DFT results

We ran DFT-r2SCAN on Sc6RuZn5 in Cmmm and found that its plasma frequency is 3.45 eV, its rms Fermi velocity is 3.57 ×10⁵ m/s, its resistivity times mean free path is 15.8 ×10⁻¹⁶ Ω m², its lowest plasma frequency is 3.27 eV, its highest plasma frequency is 3.67 eV and its resistivity times mean free path along best axis is 13.8 ×10⁻¹⁶ Ω m².